{"compound": "CNZr₃", "space_group": "R-3", "system": "neutral Cᵢ, supercell size: 30 atoms", "method": "DFT (PBE)", "DOS within ~0.4 eV of E_F [states/eV per atom]": 0.517}
{"compound": "platinum palladium silicide PtPdSi", "space_group": "F-43m", "method": "DFT (PBE)", "remark": "doubtful", "DOS within ~0.4 eV of E_F [states/eV per atom]": 0.391}
{"compound": "CuPt-ordered InAs₀.₅Sb₀.₅", "space_group": "R3m", "system": "Zn_In (next to 3 As and 1 Sb), 1 in every 14 substituted", "method": "DFT (PBEsol)", "remark": "doubtful", "DOS within ~0.4 eV of E_F [states/eV per atom]": 0.142}
{"compound": "CrB-type CaSi", "space_group": "Cmcm", "system": "Ga substituting for Si, 1 in 16", "method": "DFT (r2SCAN)", "DOS within ~0.4 eV of E_F [states/eV per atom]": 0.334}
{"compound": "LiPt3CdZn3", "space_group": "P-4m2", "system": "neutral Zn vacancy (next to 2 Cd, 2 Li, 6 Pt and 2 Zn), 32-atom cell", "method": "r²SCAN+SOC", "DOS within ~0.4 eV of E_F [states/eV per atom]": 0.327}
{"compound": "ordered TiW₀.₅Mo₀.₅S₄", "space_group": "P3m1", "method": "GFN1-xTB (tight binding)", "remark": "doubtful: it relaxed to a cell whose proportions differ from the given one's by over 8%", "DOS within ~0.4 eV of E_F [states/eV per atom]": 0.407}
{"compound": "NbS₂Se₂W", "space_group": "P-6m2", "system": "F_S, 1 in every 8 substituted", "method": "r²SCAN+D3(BJ)", "DOS within ~0.4 eV of E_F [states/eV per atom]": 0.320}
{"compound": "Li-Hf-Rh-In compound LiHf₂Rh₄In", "space_group": "R-3m", "system": "neutral V_Rh (next to 4 Hf, 1 In, 3 Li and 6 Rh), supercell size: 32 atoms", "method": "DFT (PBEsol)", "DOS within ~0.4 eV of E_F [states/eV per atom]": 0.390}
{"compound": "tungsten molybdenum rhenium selenide W₂MoReSe₈", "space_group": "Pmm2", "system": "As_Se (site 1 of 4), 1 in every 16 substituted", "method": "GFN1-xTB (tight binding)", "DOS within ~0.4 eV of E_F [states/eV per atom]": 0.314}
{"compound": "titanium tantalum aluminum carbide Ti₅TaAl₂C₄", "space_group": "P3m1", "method": "rev-vdW-DF2", "DOS within ~0.4 eV of E_F [states/eV per atom]": 0.321}
{"compound": "CHfN₃Zr₃", "space_group": "Amm2", "system": "neutral Nᵢ, supercell size: 32 atoms", "method": "optB86b-vdW", "DOS within ~0.4 eV of E_F [states/eV per atom]": 0.259}
{"compound": "ordered In₀.₇₅Al₀.₂₅Sb₀.₇₅As₀.₂₅", "space_group": "Pmmm", "method": "DFT (PBE)", "DOS within ~0.4 eV of E_F [states/eV per atom]": 0.507}
{"compound": "S₃Se", "space_group": "Im-3m", "method": "DFT (PBEsol)", "DOS within ~0.4 eV of E_F [states/eV per atom]": 0.476}
{"compound": "Hf2Zr2CN3", "space_group": "R-3m", "system": "neutral C vacancy, 32-atom cell", "method": "DFT (r2SCAN)", "DOS within ~0.4 eV of E_F [states/eV per atom]": 0.281}
{"compound": "LaSnPb2", "space_group": "P4/mmm", "method": "PBE+D3(BJ)", "remark": "doubtful", "DOS within ~0.4 eV of E_F [states/eV per atom]": 0.567}
{"compound": "HfZrN2", "space_group": "P-6m2", "system": "neutral N vacancy, 36-atom cell", "method": "DFT (PBEsol)", "DOS within ~0.4 eV of E_F [states/eV per atom]": 0.278}
{"compound": "As₃Cl₃Mn₂P₂", "space_group": "P31m", "method": "rev-vdW-DF2", "DOS within ~0.4 eV of E_F [states/eV per atom]": 0.235, "spin polarization near the Fermi level [%]": 9.55, "highest spin moment of any atom [Bohr magnetons]": 3.972}
{"compound": "lanthanum titanium molybdenum nitride La₂TiMoN₄", "space_group": "P-6m2", "system": "C_N (next to 3 La, 1 N and 3 Ti), 1 in every 16 substituted", "method": "AM05", "DOS within ~0.4 eV of E_F [states/eV per atom]": 0.226}
{"compound": "ordered NbS₁.₅Se₀.₅", "space_group": "P3m1", "method": "DFT-LDA", "remark": "doubtful", "DOS within ~0.4 eV of E_F [states/eV per atom]": 0.683}
{"compound": "hafnium tantalum carbide HfTa₂C₃", "space_group": "Immm", "system": "biaxially strained by -1.5% in the (001) plane ({110} in cubic notation)", "method": "DFT (PBEsol)", "DOS within ~0.4 eV of E_F [states/eV per atom]": 0.263}
{"compound": "CdSnP2", "space_group": "R3m", "system": "Sb substituting for Cd, 1 in 7", "method": "DFT (PBEsol)", "DOS within ~0.4 eV of E_F [states/eV per atom]": 0.185}
{"compound": "ordered Hf₀.₅Zr₀.₂₅Ti₀.₂₅N", "space_group": "P2/m", "system": "Nb_Ti, 1 in every 4 substituted", "method": "SCAN", "DOS within ~0.4 eV of E_F [states/eV per atom]": 0.370}
{"compound": "CSi₂", "space_group": "P3m1", "system": "neutral V_C (site 2 of 2), supercell size: 24 atoms", "method": "GFN1-xTB (tight binding)", "DOS within ~0.4 eV of E_F [states/eV per atom]": 0.164}
{"compound": "CGe₅Si₅Sn", "space_group": "Pm", "method": "DFT (PBE)", "DOS within ~0.4 eV of E_F [states/eV per atom]": 0.115}